Q: What does r2SCAN give for Cs4Ge2Hg3Se12Zn3 in C2 (temperature: 100)?
A: The phonon thermal conductivity along the c axis at 100 K from r2SCAN Boltzmann transport calculations is 0.41 W/(m K).